| formula | space group | system | theory | remark | result |
|---|---|---|---|---|---|
| Mg2Si | Pnma | Ca substituting for Mg (13-fold site), 1 in 32 | PET-MAD-S 1.6 (machine-learned potential) | - | substitution energy -1.1 eV |
| ordered Rb₂S₀.₅Se₀.₅ | R3̄m, rhombohedral | point defect Sr_{Rb} (10-fold site), site fraction 1/16 | HSE | doubtful: the k-mesh, or the interpolation on it, may be too coarse | theoretical widest gap near the Fermi level 2.047 eV |
| IrPt₃ (311) surface | Pm3̄m, cubic | thickness t = 11.7 Å | GGA-PBEsol | - | surface energy 2.4 J/m2 |
| AlTi₄ | C2/c, monoclinic | point defect Sn_{Al}, site fraction 1/6 | mBEEF | doubtful: the average over energy may be far from the value at the Fermi level itself, and can even change the other way | density of states within about 0.4 eV of the Fermi level 1.210 states/eV per atom |
| AuAg4 | R-3m | (10-11) surface, 9.9 Å film | r²SCAN | - | mean distance to the nearest neighbour 2.832 Å; distance between the film's outermost nuclei 9.149 Å; shortest distance between two atoms 2.807 Å |
| modified-fluorite O₂Ru | - | point defect Cr_{Ru}, site fraction 1/8 | HSE | - | density of states within about 0.4 eV of the Fermi level 0.169 states/eV per atom; spin polarisation near the Fermi level 7.50 %; net spin moment of the cell 2.158 μB; largest spin moment on one atom 2.581 μB |
| Hf2SeS3 | Pm | - | PET-OMat-S+D3(BJ) (machine-learned potential) | - | volume 23 Å³/atom |
| Pd₃Se₂ | Cmcm, orthorhombic | - | HISS | - | theoretical band gap 0.0 eV |
| Ag₄Lu (101) surface | I4/m, tetragonal | thickness t = 10.5 Å | r2SCAN+SOC | - | work function 4.2 eV |
| Co₂Y₃Zn (110) surface | P4/mmm, tetragonal | thickness t = 7.1 Å | GGA-PBEsol | - | net magnetic moment 0.0 μB/atom |
| B₄NbTi₂ | Immm, orthorhombic | neutral point defect v_{Nb}, calculated in a cell of 35 atoms | HSE | - | density of states within about 0.4 eV of the Fermi level 0.268 states/eV per atom |
| Cu₁₀InSnZn₈ | I4/mmm, tetragonal | - | GGA-PBEsol | - | volume 13 Å³/atom |